[r²SCAN] (101) Ti3Ru2Cu surface in P4/mmm, 8.7-Å-thick slab: WF = 3.6 eV
[GGA-PBEsol] Sr2In3Bi2 in C2/m, (100) surface, 11.2 Å film: WF = 3.7 eV
[r²SCAN] CaLaYAg in P4mm, (110) surface, 5.1 Å film: WF = 2.7 eV
[r²SCAN] PtAg5, (10-10)-oriented slab, approximately 13 Å in thickness, {11-20}-oriented with respect to the parent hexagonal axes: WF = 4.2 eV
[r²SCAN] (001) YAsTe surface in Pnma, 8.0-Å-thick slab (remark: doubtful): WF = 5.0 eV
[HSEsol] (10-10) D019 Ti3Sn surface, 5.1-Å-thick slab: WF = 4.5 eV
[r²SCAN] (110) CrN surface in I4/m, 15.9-Å-thick slab: WF = 4.7 eV
[GGA-PBEsol] (10-11) Hf2Zr3N4 surface in P-3m1, 8.2-Å-thick slab: WF = 3.5 eV
[HSE] (11-20) TiMo2RuN4 surface in P-3m1, 5.7-Å-thick slab: WF = 4.1 eV
[r²SCAN+D3(BJ)] (10-10) Hf3IrAl3Si2 surface in P-62m, 17.0-Å-thick slab: WF = 3.6 eV
[GGA-PBEsol] LaPd2Au in Pmma, (001) surface, 6.8 Å film: WF = 3.8 eV
[BEEF-vdW] (010) Mg2Cu surface in Fddd, 4.5-Å-thick slab: WF = 3.8 eV
[HSE] (001) Fe5Al6 surface in Immm, 5.9-Å-thick slab (remark: doubtful): WF = 4.5 eV
[r²SCAN+SOC] (100) LaNiCuSi2 surface in I-4m2, 8.2-Å-thick slab: WF = 3.9 eV
[GGA-PBEsol] (110) zircon-type YbVO4 surface, 9.9-Å-thick slab: WF = 7.2 eV
[r²SCAN] (11-20) V2ZnN surface in R-3m, 7.1-Å-thick slab: WF = 3.7 eV